Calculated properties

Sn_6 cluster on the bare buckled-dimer Si(100) surface in its p(2×2) cell, most stable structure located, not reacted with the substrate by rev-vdW-DF2 (remark: the same calculation in r2SCAN+rVV10 missed its lab check; may include a change of the surface itself; a larger cell may hold a lower, longer shape; the flat form isn't level) => binding energy per atom against isolated adatoms (positive if bound) 0.32 eV, energy to detach one atom as an isolated adatom -0.06 eV
a 2-atom Au cluster on β-Si3N4(10-10) with 4.5 NH2 and 4.5 NH per nm², lowest form found, unreacted with the surface by DFT (PBEsol) (remark: the same calculation in r2SCAN+rVV10 missed its lab check; may include a change of the surface itself) => binding energy per atom against isolated adatoms (positive if bound) 1.43 eV, energy to detach one atom as an isolated adatom 2.85 eV, energy per atom relative to the bulk metal 1.09 eV, binding energy per atom against free atoms (positive if bound) 2.65 eV
cluster of 2 Mg atoms on the bare MgO(100) surface, most stable structure located, not reacted with the substrate by HSE06+D3(BJ)//r2SCAN+rVV10 (remark: the same calculation in r2SCAN+rVV10 missed its lab check) => binding energy per atom against isolated adatoms (positive if bound) 0.02 eV, energy to detach one atom as an isolated adatom 0.04 eV, binding energy per atom against free atoms (positive if bound) 0.65 eV
Zn_6 cluster on the clean Ta-terminated θ-TaN(0001) surface, most stable structure located, not reacted with the substrate by RPBE (remark: the same calculation in r2SCAN+rVV10 missed its lab check; a larger cell may hold a lower, longer shape) => binding energy per atom against isolated adatoms (positive if bound) -0.04 eV, energy to detach one atom as an isolated adatom 0.00 eV, energy per atom relative to the bulk metal -0.61 eV, binding energy per atom against free atoms (positive if bound) 1.36 eV, energy to split into adsorbed clusters of 4 and 2 atoms 0.04 eV, energy to split into adsorbed clusters of 3 and 3 atoms 0.01 eV